First-principles data

* Sr3STe2 (I4/mmm): MVS (remark: doubtful) electron band mass 0.37 m_0
* tetragonal Cs2ClBr (#123): r2SCANh calculated bandgap 5.71 eV
* wurtzite-derived Mg2SbN3: M08-SO calculated bandgap 5.04 eV
* Ca2HFCl2 (P-4m2): SevenNet-l3i5+D3(BJ) (machine-learned potential) elastic stiffness constant C44 30.90 GPa, Poisson's ratio (Voigt–Reuss–Hill average) 0.277, longitudinal wave speed cL in a polycrystal 5.566 km/s, S-wave velocity of the polycrystalline material 3.093 km/s, θD from elastic constants 400.9 K
* rhombohedral ScAlN2 (#166): CHGNet 0.3.0+D3(BJ) (machine-learned potential) volume 9.6 Å³/atom
* tetragonal LiCd2GaS4 (#121), +3% biaxial strain in the (001) plane, other dimensions held: HSE03 (remark: without LO-TO splitting) highest-frequency Γ mode without LO–TO splitting 320 cm^-1
* trigonal SnSi3 (#156), -1% uniaxial strain along [0001]: r²SCAN (remark: without LO-TO splitting) highest-frequency Γ mode without LO–TO splitting 475 cm^-1
* triclinic ZnInAlSe3Te (#1): evGW@r2SCAN calculated Eg^dir 2.644 eV